Calculated properties

Ni7ZnP2 (I4/mmm) by r²SCAN -> C11 296 GPa, C12 148 GPa, C13 156 GPa, C33 281 GPa, C44 95.3 GPa, C66 91.2 GPa
Zr4AuZn (P4/mmm) by r²SCAN -> theoretical band gap Eg 0.0 eV